A neutral Co-on-Mn antisite in MnRhCoZn in F-43m (32-atom cell, from the pure elements) was studied in r2SCAN, where its formation energy equals -0.08 eV.
Within PBEsol, a neutral C interstitial in Mg14YSn in Amm2 (32-atom cell, from the pure elements) is found to have a formation energy of 0.49 eV.
The Vac_Pd^{0} defect in PdNi2Ge2Si in P4mm (24-atom cell, from the pure elements) was studied in SCAN (remark: doubtful: it includes the strain energy of another functional's geometry), where its formation energy equals 1.49 eV.
The C_i^{0} defect in Zr4AuSnC2 in P-6m2 (32-atom cell, from the pure elements) was studied in SOGGA (remark: doubtful: it includes the strain energy of another functional's geometry), where its formation energy equals 0.74 eV.
The Va_V^{0} defect (site 1 of 2) in Ta2WV3C6 in C2/m (24-atom cell, from the pure elements) was studied in HSE06 (remark: doubtful: it includes the strain energy of another functional's geometry), where its formation energy equals 4.60 eV.
Within AM05, the Ag_Al^{0} defect in Ag2AlTe3 in Cc (36-atom cell, from the pure elements) (remark: doubtful: it includes the strain energy of another functional's geometry) is found to have a formation energy of 1.95 eV.
A neutral Nb-on-W antisite (next to 2 Nb and 6 Ta) in Ta2NbW3 in Cmmm (36-atom cell, from the pure elements) was studied in r2SCAN, where its formation energy equals 0.21 eV.
Within HSE06, a neutral Cu-on-Al antisite in AgCuAl6 in Fm-3m (32-atom cell, from the pure elements) (remark: doubtful: it includes the strain energy of another functional's geometry) is found to have a formation energy of -0.43 eV.
Within TM, the Cu_Pd^{0} defect in PdCuAl2 in P4/mmm (32-atom cell, from the pure elements) is found to have a formation energy of 1.40 eV.
Within PBEsol, the Vac_Au^{0} defect (next to 3 Ge) in Ba4Au5Ge3 in Cm (36-atom cell, from the pure elements) is found to have a formation energy of 1.64 eV.
A neutral Te-on-Se antisite (site 2 of 2) in Cu3Ga3Se2Te4 in Cc (24-atom cell, from the pure elements) was studied in SevenNet-l3i5 (machine-learned potential), where its formation energy equals 0.37 eV.
The Vac_Te^{0} defect in NaInSeTe in Cc (32-atom cell, from the pure elements) was studied in PBEsol, where its formation energy equals 1.23 eV.
The As_i^{0} defect in CoPd5As in P4/mmm (28-atom cell, from the pure elements) was studied in optPBE-vdW (remark: doubtful: it includes the strain energy of another functional's geometry), where its formation energy equals 1.12 eV.
Within HSE06, the Vac_Ge^{0} defect (site 2 of 2) in BaLaRu2Ge2 in P4mm (24-atom cell, from the pure elements) (remark: doubtful: it includes the strain energy of another functional's geometry) is found to have a formation energy of 3.66 eV.
The Vac_F^{0} defect (site 1 of 3) in MgB2F8 in C2/m (33-atom cell, from the pure elements) was studied in r2SCAN+D3(BJ), where its formation energy equals 6.83 eV.
The Vac_Hf^{0} defect in HfNb2WN2 in P4mm (24-atom cell, from the pure elements) was studied in r2SCAN, where its formation energy equals 3.49 eV.
The Se_i^{0} defect in Cd7S5Se2 in I-4m2 (28-atom cell, from the pure elements) was studied in PBEsol, where its formation energy equals 1.63 eV.
The Li_i^{0} defect in MgCu2O4 in Imma (28-atom cell, from the pure elements) was studied in PBEsol (remark: doubtful), where its formation energy equals -3.21 eV.
The K_Na^{0} defect in KNaLi2S2 in P4mm (24-atom cell, from the pure elements) was studied in r2SCAN+D4, where its formation energy equals -0.18 eV.
Within r2SCAN, the Vac_Al^{0} defect in InAlPSb in Pmc2_1 (32-atom cell, from the pure elements) (remark: doubtful) is found to have a formation energy of 3.27 eV.
A neutral Cd vacancy (next to 4 S) in Cd3Zn2S3Te2 in I-4m2 (30-atom cell, from the pure elements) was studied in HSE06 (remark: doubtful: it includes the strain energy of another functional's geometry), where its formation energy equals 4.23 eV.
Within r2SCAN, the Hf_Si^{0} defect in HfSnSi2O8 in Cmmm (24-atom cell, from the pure elements) is found to have a formation energy of -2.35 eV.
Within r2SCAN, the Li_Na^{0} defect in K2NaLiTe2 in P-4m2 (48-atom cell, from the pure elements) is found to have a formation energy of -0.27 eV.
A neutral As-on-Sb antisite (site 4 of 4) in In5AlAs2Sb4 in P1 (36-atom cell, from the pure elements) was studied in PET-OMAD-S (machine-learned potential), where its formation energy equals -0.29 eV.